Computed values

- Al$_4$CuRh (space group I422, no. 97): DFT (PBEsol) DOS within ~0.2 eV of E$_F$ 0.380 states/eV per atom
- Ca2SnGe (space group Amm2), In substituting for Sn, 12.5% In: DFT (r2SCAN) a 4.201 Å, cell parameter along the b axis 4.715 Å, c lattice constant 11.16 Å, mean dopant–neighbour distance over the 2 closest atoms 2.764 Å, relative change in mean atomic volume 0.176 %
- NiAs-type CuSn(10-10) surface, 14.1-Å-thick slab: DFT (r2SCAN) DOS within ~0.2 eV of E$_F$ 0.391 states/eV per atom
- Re₄S₃Se₂Te₃ (space group Cm): PBE+D3(BJ) formation energy -0.19 eV atom⁻¹
- In5As4Sb (space group I-4m2), (100) surface, 6.6 Å film: MACE-MPA-0 (machine-learned potential) surface energy per unit area 0.46 J m-2
- TaMoS4 (space group Pm), sheet, 2 layers: SCAN (remark: doubtful: the average over energy may be far from the value at the Fermi level itself, and can even change the other way) DOS within ~0.2 eV of E$_F$ 0.393 states/eV per atom
- CoAg3 (space group Pm-3m): RPBE magnetization M 0.42 Bohr magnetons per atom
- Al3GaP4 (space group P-43m): GW (G0W0 from PBE) calculated E$_g$ 2.23 eV